First-principles data

r²SCAN+rVV10 gives Lu-doped m-Hf₀.₅Zr₀.₅O₂ (P21/c), 6.25 cat% Lu, with 1.56% compensating O vacancies (epitaxially strained to the (001) plane of the polar phase at 0% biaxial strain, in its own lowest-energy orientation, single Hf₁₅Zr₁₅Lu₂O₆₃ SQS) an effective coordination of O atoms of 3.4 and an average length of bonds to O of 2.135 Å.
HSE06 on r²SCAN+rVV10 geometries gives layered hexagonal (held flat) AlN (clamped to the wurtzite phase's (0001) plane at 0% biaxial strain) (remark: not checked against measurements) a highest occupied eigenvalue with the wurtzite film's set to zero (anion alignment) of 1.52 eV and a lowest unoccupied eigenvalue with the wurtzite film's set to zero (anion alignment) of 0.91 eV.
ωB97X-D3(BJ) predicts that gaseous InCl(NEt2)⁻ (singlet, anion of: chloro(diethylamido)indium) has a d(In–Cl) of 2.569 Å, a d(In–N) of 2.141 Å and a Cl–In–N angle of 94 degrees.
r²SCAN-D4//ωB97X-D3(BJ) predicts that the pre-reactive complex of the abstraction YCl₃ + H → YCl₂ + HCl in the gas phase (doublet state) (remark: not checked against measurements) has a ΔH(298 K) relative to separated reactants of -32.1 kJ mol⁻¹.